DFT results

Calculations on the point defect Cu<sub>Si</sub> in ditantalum silicide (I4/mcm) (site fraction 1/8) with DFT-HSE06 yield a DOS within ~0.4 eV of E<sub>F</sub> of 0.431 states/eV per atom.
Calculations on MnAl<sub>10</sub>Au<sub>2</sub> (C2/m) (dopants far apart) with DFT-PBEsol yield a DOS within ~0.4 eV of E<sub>F</sub> of 0.440 states/eV per atom, a spin polarization P close to the Fermi level of -1.63 %, a total spin magnetic moment of the cell of 0.340 Bohr magnetons, a maximum spin magnetic moment on a single atom of 0.345 Bohr magnetons and a pair interaction energy E<sub>int</sub> (negative values indicate attraction) of 0.021 eV.